DFT results

Compound	Symmetry	Case	Functional	Result
In4PBiSb2	R3m	-	LDA	N(E) within ~0.2 eV of EF 0.084 states/eV per atom
titanium diselenide (TiSe2)	Pbcn	-1.6% (001) biaxial strain	PET-OMAD-S (machine-learned potential)	lowest ω_opt(Γ) (< 0 if imaginary) 70.36 1/cm
CuNiY	P-6m2	-	PBEsol	calculated VBM–CBM gap 0.00 eV
SnMgLi2Se3S	P1	-	N12	hole eff. mass (directional harmonic avg.) 0.613 m_e